First-principles data

HSE gives Bi2Sr2O2Te3 (space group C2/m) a calculated smallest direct gap of 1.653 eV, a shear modulus (Hill average) of 13.18 GPa, a Young's modulus (Hill average) of 34.47 GPa, a Poisson's ratio (Hill average) of 0.307, a longitudinal speed of sound in a polycrystal of 2.698 km/s and a transverse speed of sound in a polycrystal of 1.423 km/s.